Q: What does HSE06 give for the Sn_Zr defect in m-ZrO2 (charge +1, spin 1/2, about C1 symmetry, nucleus: Zr with 7 O at 2.04 to 2.25 Å, 2.22 Å from the atom with the most spin) (remark: the isotropic part is numerically unsure by about 3 MHz; the isotropic part lacks core polarization)?
A: The ⁹¹Zr principal hyperfine coupling constant of smallest magnitude is 9.24 MHz, the A(⁹¹Zr) principal value (middle in magnitude) is 10.1 MHz and the A(⁹¹Zr) principal value (largest in magnitude) is 11.2 MHz.